Compound & Space group & Theory & Volume [Å³/atom] \\
\hline
Al6Cu & #139 & SevenNet-0 (machine-learned potential) & 16 \\
Ni6Co2FeMn3 & #25 & PET-OMat-S (machine-learned potential) & 11 \\